Calculated properties

When an adlayer of atomic P on Al/Ni-terminated NiAl(110) (0.94 nm² cell) is calculated with r²SCAN+rVV10//rev-vdW-DF2 (remark: not checked against measurements), the adsorbate formation energy averaged over the layer, 14.9 nm⁻², with chemical potentials set by PH3(g) and H2(g) is -0.52 eV and the adsorbate formation energy averaged over the layer, 17.0 nm⁻², with chemical potentials set by PH3(g) and H2(g) is -0.46 eV.

When a substrate-free Hf0.5Zr0.5O2 film with a thickness of 3 cation layers, cut parallel to the (111) plane of the polar Pca21 crystal (polar c axis, alternating Hf/Zr planes, 4 × (O → 2 F) per 45 Å² surface cell on each side) is calculated with one-shot HSE06 on r²SCAN+rVV10 orbitals and geometries (remark: this method missed its lab check; it may have no barrier to the lower form; only metastable; the k-mesh can miss a band edge), the depth of the bulk valence band maximum below the vacuum level of the positive polar face is 9.92 eV and the E_vac − E_VBM(bulk) at the negative polar surface is 9.74 eV.

We ran PBEsol on r²SCAN+rVV10 geometries on the 180° domain wall on (21-30) in wurtzite Al0.667Ga0.333N (an IDB* with a kink every 2½ cells, whose step moves those kinks, one random arrangement of 216 sites) (remark: not checked against measurements) and found that its domain wall energy per unit area is 325 mJ/m².

When vacancy-assisted cobalt migration in NbN (space group P-6m2) (substituting for N, as a complex with a vacant N site) is calculated with r²SCAN, the QTAIM (Bader) net atomic charge of Co at the saddle point is -0.97 e, the local magnetic moment on Co in the transition state is 0.0 μB, the transition-state relaxation volume is 10.6 Å^3 and the shortest Co–Nb separation in the transition-state geometry is 2.25 Å.

When a platinum interstitial in 4H-SiC (space group P6_3mc) (minimum-energy geometry along the jump path) is calculated with HSE (remark: a rival form or path lies close; not checked against measurements), the minimum principal component of the elastic dipole tensor, charge state +2, Fermi level at the valence band maximum (positive for expansion) is 23.0 eV, the middle eigenvalue of the elastic dipole tensor, charge state +2, E_F at the valence band maximum (positive for lattice expansion) is 29.7 eV and the P_1 in the +2 charge state for E_F = E_v (elastic dipole principal values ordered P_1 ≥ P_2 ≥ P_3, positive for dilatation of the crystal) is 47.4 eV.

When the silicon nitride wet-etch step in which water, aided by H3PO4, cleaves the Si-N bond of the model cluster Si(OH)2F-NHSiH3 in aqueous solution (3 extra explicit H2O, [etchant] = 1 M, associative pathway) is calculated with LC-ωPBE-D3(BJ)/SMD//B3LYP-D4 (remark: this method missed its lab check), the ΔG(separated reactants → reactant complex) at 25 °C is 27.1 kJ/mol, the ΔG_TS1 relative to the sum of the isolated reactants (Si–O bond making, T = 25 °C) is 38.9 kJ/mol, the ΔG for forming the first intermediate, an adduct, from the separate reactants at 25 °C is 36.9 kJ/mol, the ΔG‡(TS2, H transfer) measured from the separated reactants at 25 °C is 37.5 kJ/mol, the relative Gibbs energy of the adduct INT2 (25 °C, separated reactants as zero) is 32.3 kJ/mol and the ΔG(INT3, adduct) vs. separated reactants at 25 °C is 3.8 kJ/mol.

We ran PBEsol + non-self-consistent spin-orbit coupling on rescaled r²SCAN geometries on a free-standing 3.08 nm thick (100) film of Ir (space group Fm-3m) (16 atomic layers, 300 K, current along [001]) (remark: not checked against measurements) and found that its ballistic conductance per unit width is 62.5 G₀/nm, its ballistic electrical conductance divided by cross-section area is 1.58 ×10¹⁵ S/m², its bulk-normalized ballistic conductance per area is 0.810 and its σ/σ_bulk in the constant relaxation time approximation with τ = τ_bulk is 0.649.

We ran r²SCAN+rVV10 on one Xe atom in porous low-k organosilicate glass (SiCOH) with two methyl groups per three Si atoms (simulated as Si27C18O45H54) (lowest-energy interstitial site of one cell, centre 3.23 Å from the nearest pristine host atom, shortest contact with the host Xe···H 3.27 Å, static configuration) (remark: the glass is a bond-switching model) and found that its highest harmonic frequency of the guest (host atoms fixed) is 30 cm⁻¹, its 2nd highest harmonic frequency of the guest (host atoms fixed) is 20 cm⁻¹ and its 3rd highest harmonic vibrational wavenumber of the guest in the rigid glass is 20 cm⁻¹.

When the reaction [C2H5O]* + Hf(NMe2)4 → NMe2* + [C2H5O]Hf(NMe2)3 (Hf(NMe2)4 = tetrakis(dimethylamido)hafnium) at a full inhibitor layer of ethanol (bound by EtOH → C2H5O* + ½ H2; 6.7 per nm²), less one molecule per cell, on TiN (100), bare (1.78 nm² periodic slab, gas held at 10 Pa) is calculated with transition-state theory on r²SCAN+rVV10 (remark: not checked against measurements; with estimated vibrations), the Arrhenius activation energy E_a with the adsorbed state as initial state, T = 250 °C is 2.17 eV, the log₁₀ of the Arrhenius prefactor for the surface reaction starting from the adsorbed state, in s⁻¹, at 250 °C is 7.8, the log10 of the rate constant from the adsorbed state in s⁻¹ at 250 °C is -13.1 and the decadic logarithm of the reaction probability per incident molecule at 250 °C is -26.3.

We ran ωB97M-V//ωB97X-D3(BJ) on cleavage of the Fe(CO)–NO bond in gas-phase Fe(CO)(NO) (remark: not checked against measurements; the double hybrid and the other functionals disagree; spin-contaminated; a ground state's spin is unsure) and found that its bond dissociation energy at 0 K is 2.29 eV.

When Zr-for-Hf substitution at the (010)-plane 180° ferroelectric domain wall in o-phase (Pca2_1) HfO2 (with the tetragonal pattern kept and the polar layers in register, at -1% biaxial strain across the polar axis, charge 0, defect at (0, 0, 0) of the non-polar parent's cell, one defect per 53 Å² of wall) is calculated with HSE06 on r²SCAN+rVV10 geometries (remark: not checked against measurements), the E_bind (defect–wall, positive when attractive) is 0.024 eV and the absolute value of the defect energy difference between the two domains is 0.001 eV.

We ran PBEsol + dilute-defect thermodynamics with r²SCAN vibrations on an aluminum-site vacancy in Al3V (space group I4/mmm) (site with mult. 2, site symm. 4/mmm, Al3Ti-type (D0_22) structure) (remark: the same calculation in r2SCAN missed its lab check on diffusion in compounds) and found that its base-10 logarithm of the equilibrium number of defects per lattice site at 400 °C in the stoichiometric compound is -13.2, its base-10 logarithm of the equilibrium number of defects per lattice site at 400 °C in off-stoichiometric material with 0.2 at.% excess aluminum is -15.3 and its base-10 logarithm of the equilibrium number of defects per lattice site at 400 °C in off-stoichiometric material with 0.2 at.% excess vanadium is -11.6.

We ran GGA-PBEsol on interstitial F at the 1/2⟨111⟩ screw dislocation in Mo (space group Im-3m) (Burgers vector 1/2⟨111⟩, line along ⟨111⟩, one defect per 8.1 Å of line) and found that its shortest interatomic distance to F in the bulk crystal is 2.02 Å and its net charge on the fluorine atom from Löwdin population analysis, in the bulk is -0.32 e.

When perovskite CaTiO3 ((001) film clamped to the lattice of SrRuO3, space group Pmn21) is calculated with r²SCAN+rVV10 (remark: not checked against measurements), the proportion of the valence band edge derived from oxygen states is 0.96, the fractional contribution of titanium to the conduction band edge is 0.90 and the fractional contribution of oxygen to the conduction band edge is 0.08.

We ran B2GP-PLYP-D3(BJ)//ωB97X-D3(BJ) on the gas-phase ion-pair formation e⁻ + GaMe2I → GaMe2⁺ + I⁻ + e⁻ (remark: not checked against measurements) and found that its thermochemical threshold at 0 K is 6.43 eV.

We ran r²SCAN+rVV10 on r²SCAN geometries on one extra Co atom in amorphous SiC:H containing 42% H (q = +2 e, Fermi level in mid-gap, arithmetic mean over the global-minimum sites of the cells) (remark: not checked against measurements; the glass is a bond-switching model; charge or spin leaves the guest in some cells) and found that its solution energy relative to bulk Co is 4.09 eV and its dissolution energy with respect to a free Co atom is -0.80 eV.

We ran r²SCAN-D4//ωB97X-D3(BJ) on the gas-phase dissociative ionization e⁻ + SnMeCl → SnMe⁺ + Cl + 2 e⁻ (remark: not checked against measurements) and found that its thermochemical threshold at 0 K is 10.90 eV.

We ran r²SCAN on a molybdenum interstitial in sinoite (Si2ON2) (remark: the spin is unsure; a lower state may be missing) and found that its Mo local moment for q = -3 (PAW sphere) is 0.81 μB.

When an O atom (bonded to 3 In and 1 Ga; 3.25 Å from the defect) at an O vacancy (charge 0; the missing O was bonded to 2 In, 1 Ga and 1 Zn; nearest metals Ga at 1.5 Å, In at 1.9 Å, Zn at 2.0 Å, In at 2.6 Å and Ga at 3.0 Å) in amorphous phase of In-Ga-Zn-O with 3:1:2 cation stoichiometry is calculated with HSE06 on r²SCAN geometries (remark: such values missed their lab check; a learned potential made the glass), the ¹⁷O quadrupole coupling constant (C_Q) is -2.66 MHz.

When Ir_6 cluster on β-Si3N4(10-10) with 4.5 NH2 and 4.5 NH groups per nm² (most favorable adsorption geometry found, cluster unreacted with the surface) is calculated with HSE06+D3(BJ)//r²SCAN+rVV10 (remark: the same calculation in r2SCAN+rVV10 missed its lab check; an atom lies within the surface; may include a change of the surface itself; rests on an intact structure that is metastable against reacting with the surface), the island binding energy per atom with respect to well-separated adatoms (> 0 if bound) is 1.92 eV.

When chromium at a substitutional site in Ag (space group Fm-3m) is calculated with PBEsol + defect scattering theory (remark: the functionals differ widely), the residual resistivity per atomic percent in the dilute limit is 2.06 μΩ cm per at.%.

When the band of the rock of CH3 bonded to C (mixed with the skeletal bend at N bonded to two C and Hf; skeletal bend at Hf bonded to three N and O; the 3rd highest in wavenumber of 3 such; one mode per cell) at the reacting site before the step O-H* + O-Hf(NEtMe)3* → (O)2Hf(NEtMe)2* + HNEtMe (earlier: Hf(NEtMe)4 binds at O-H and loses NEtMe as HNEtMe) on amorphous SiO2 with 4.1 OH/nm² (cell area 1.5 nm²) is calculated with r²SCAN+rVV10 (remark: not checked against measurements; one small patch, and a learned potential made the glass), the I_IR per cell (E ⊥ surface) is 1.6 km/mol.

We ran r²SCAN+rVV10 on r-TiO2 (rutile phase) ((001) epilayer, in-plane strain ε_∥ = +1%, space group I212121, rutile prototype axes a ≤ b) (remark: this method missed its lab check; its symmetry isn't settled; r2SCAN+rVV10 missed a lab check of how strain shifts anatase's soft mode; undoped rutile TiO2 comes out much too soft) and found that its wavenumber of the soft transverse optical phonon polarised along a is 95 cm⁻¹, its soft-mode frequency (E ∥ b) is 95 cm⁻¹, its soft-mode frequency along the c axis is 108 cm⁻¹, its relative contribution of the soft mode to the lattice dielectric constant along a is 0.12, its ratio of the soft-mode dielectric strength to the ionic permittivity along b is 0.12 and its soft-mode fraction of the ionic dielectric constant along c is 0.99.

When a Ga atom (bonded to 4 O; 3.02 Å from the defect) at an O vacancy holding one H (charge -1; as H on metal; the missing O was bonded to 3 In and 1 Zn; nearest metals In at 2.1 Å, Zn at 2.3 Å, In at 2.5 Å, In at 2.8 Å and Ga at 3.0 Å) in amorphous-phase InGaZnO4 is calculated with r²SCAN (remark: not checked against measurements; a learned potential made the glass; it may ionize in a larger cell; metals trap two of the electrons, and in HSE06 such forms are almost never as stable as charge +1; includes a lasting rearrangement of the glass; without the cell's charged background, about 0.2 eV higher per unit of positive charge; with the core hole its sign may differ), the initial-state gallium 1s core-electron binding energy minus its mean value in the film without defects is 0.12 eV and the change in the atom's initial-state Ga 1s binding energy on introducing the defect is 0.16 eV.

When the reaction H* + H* → H2(g) (recombinative desorption) at neighbouring atoms of two dimers in one row (Si-H and Si-H) on otherwise clean Si(001)-2×1, calculated in a cell of four dimers (1.18 nm² surface cell) is calculated with transition-state theory on rev-vdW-DF2//r²SCAN+rVV10 (remark: r2SCAN+rVV10 missed its lab check on barriers; a bare dimer is flat rather than buckled in some state; a state with two lone dangling bonds may have a lower, spin-polarized form; an unconfirmed saddle), the log10 of the rate constant in s⁻¹ at 400 °C is -0.5, the log10 of the rate constant in s⁻¹ at 600 °C is 3.0, the log10 of the rate constant in s⁻¹ at 800 °C is 5.1 and the log10 of the rate constant in s⁻¹ at 1000 °C is 6.6.

When the gas-phase reaction In(nacnac) → In + nacnac (nacnac: N,N'-dimethyl-2,4-pentanediiminato) is calculated with a collision-limit estimate on r²SCAN-D4//PBE0-D3(BJ) (remark: not checked against measurements; spin-orbit coupling is treated only roughly), the log10 of an upper bound on the high-pressure rate constant in s⁻¹ at 200 °C is -17.9, the log10 of an upper bound on the high-pressure rate constant in s⁻¹ at 300 °C is -11.7 and the log10 of an upper bound on the high-pressure rate constant in s⁻¹ at 400 °C is -7.3.

When Ge-substituted Pca2₁ Hf0.5Zr0.5O2, 6.25% of cation sites (Hf15Zr15Ge2O64 SQS (one configuration), (111) film strained biaxially by -2%, collective polarization reversal, o-t-o path) is calculated with r²SCAN+rVV10 (remark: this method missed its lab check; the path passes a structure below both polar states; the tetragonal structure is distorted; real films switch at far lower fields), the homogeneous-switching coercive field from the path's steepest slope, forward is 13.3 MV/cm and the intrinsic coercive field from max. dE/dP along the path, backward switching is 8.9 MV/cm.

We ran r²SCAN on an oxygen divacancy in HfSiO4 (space group I4_1/amd) (lowest-energy configuration for each charge state) (remark: its two charges lie on unlike sites or axes; not checked against measurements) and found that its (4+/2+) level relative to the valence band maximum is 2.41 eV, its pressure coefficient of ε(+4/+2) − E_V is -16 meV/GPa and its d[E_C − ε(+4/+2)]/dP is 41 meV/GPa.

When the (110) generalized stacking fault at u = 0.5b (b = 1/2[1-11]) in a bcc W0.917Re0.083 random solid solution (without solute segregation) is calculated with PBEsol on r²SCAN geometries (remark: not checked against measurements), the generalized stacking-fault energy γ_GSF is 1660 mJ/m².

We ran PBEsol ΔSCF on r²SCAN+rVV10 geometries on an O atom (in C2H7OSi; bonded to H and Si; accepting an H bond from O, donating an H bond to O) of the adsorbed product of the step O-SiMe2(NMe2)* + H2O → O-SiMe2(OH)* + HNMe2 (earlier: SiMe2(NMe2)2 binds at O-H and loses NMe2 as HNMe2) on hydroxylated alpha-phase Al2O3 (0001) with 15.3 × 10¹⁴ bridging OH groups per cm² (coverage 0.73 × 10¹⁴ cm⁻²) (remark: not checked against measurements; the product may have lower forms) and found that its O 1s core-level shift with respect to O bound to 2 H atoms in gaseous H2O is -3.79 eV.

When an O atom (of a hydroxyl; neighbours Zn at 2.07 Å (which has 4 O), Zn at 2.08 Å (4 O), In at 2.30 Å (5 O); H at 0.973 Å; 0.97 Å from the defect) at an O vacancy holding two H (charge +2; as one H on metal and a hydroxyl; the missing O was bonded to 3 In; nearest metals In at 2.1 Å, In at 2.2 Å, In at 2.9 Å, Zn at 3.5 Å and In at 3.6 Å) in a-In-Zn-O (cation ratio In:Zn = 1:5) is calculated with r²SCAN (remark: not checked against measurements; a learned potential made the glass; without the cell's charged background, about 0.2 eV higher per unit of positive charge; with the core hole its sign may differ), the initial-state oxygen 1s core-electron binding energy minus its mean value in the film without defects is 1.13 eV and the change in the atom's initial-state O 1s binding energy on introducing the defect is 1.63 eV.

We ran PBE0-D3(BJ)/SMD//B3LYP-D4 on the aqueous cleavage of the Si-H bond of Si(AsH2)(SiH3)(OH)-H (a cluster model of silicon with arsenic) by HF (3 further explicit waters, etchant at 1 mol/L, associative path) (remark: this method missed its lab check) and found that its Gibbs energy of activation at 25 °C taken as the largest increase from the reactants or any preceding minimum is 58.4 kJ/mol and its log10 of the per-bond transition state theory rate in s⁻¹ at 25 °C in 1 M etchant is 2.6.